At the DFT-r2SCAN level, TiV5 (space group C2/m) shows a volume per atom of 13.9 Å3/atom.

At the DFT-PBEsol level, Au$_3$V (space group #129) shows a volume per atom of 16.1 Å3/atom.

At the HSE06+D3 level, Sn$_2$TiS$_6$ (space group #162) shows a volume per atom of 22.4 Å3/atom.

According to PET-OMAD-S (machine-learned potential), AlIn$_2$As$_2$Sb (space group #8) has a volume per atom of 28.2 Å3/atom.

According to DFT-r2SCAN, Sc2Ni3Si (space group P63/mmc) has a volume per atom of 13.7 Å3/atom.

At the DFT-r2SCAN level, CoRh$_2$Mo (space group #139) shows a volume per atom of 13.5 Å3/atom.

At the DFT-r2SCAN level, Cu$_3$Pt$_4$Co (space group #1) shows a volume per atom of 13.4 Å3/atom.

At the DFT-HSE06 level, Ti$_2$Al$_2$BaO$_8$ (space group #147) shows a volume per atom of 16.4 Å3/atom.

According to DFT-r2SCAN, GaAg$_2$Au$_2$ (space group #15) has a volume per atom of 17.2 Å3/atom.

According to DFT-r2SCAN, TiNbSi4 (space group C2/m) has a volume per atom of 14.6 Å3/atom.

At the MACE-MPA-0 (machine-learned potential) level, NiMnBaP$_2$ (space group #119) shows a volume per atom of 18.6 Å3/atom.

According to r²SCAN+rVV10, W$_4$Ti$_3$ (space group #42) has a volume per atom of 16.0 Å3/atom.

At the DFT-PBEsol level, Sn$_4$Al$_4$Au$_8$Sr$_3$Ba (space group #107) shows a volume per atom of 22.9 Å3/atom.

At the r²SCAN+D3(BJ)-ATM level, Nb2Te (space group P4/nmm) shows a volume per atom of 21.6 Å3/atom.

According to MACE-MPA-0 (machine-learned potential), Ir2As2TeSe (space group P21) has a volume per atom of 19.2 Å3/atom.

According to rVV10, Ga$_3$In$_3$SeTe$_5$ (space group #8) has a volume per atom of 32.9 Å3/atom.